| crystal | system | theory | remark | Ru 3d5/2 binding energy (referenced to the Fermi level, calibrated to one measured line) [eV] | ΔE$_{B}$(Ru 3d5/2) relative to the substrate line [eV] | initial-state contribution to the Ru 3d5/2 core-level shift relative to the substrate peak [eV] | final-state component of the Ru 3d5/2 CLS (referenced to the substrate line) [eV] |
|---|---|---|---|---|---|---|---|
| Ru(0001) (clean surface) | surface Ru atom (bonded to 9 Ru, and to Xe of the adsorbate; level with the adsorbate-free surface's top heavy atom) beside reacted XeF2 (split into Xe (on Ru) and 2 × F (on Ru)), coverage 0.99 per nm² | r2SCAN ΔSCF on r2SCAN+rVV10 geometries | its lab check passed, but had no case like this; other products may be lower | 279.62 | -0.37 | -0.33 | -0.04 |